RbI3 (Pnma) by r²SCAN+rVV10 => bulk modulus K 12 GPa
orthorhombic CaLaZn<sub>3</sub> (Cmcm) by r²SCAN => bulk modulus K 42 GPa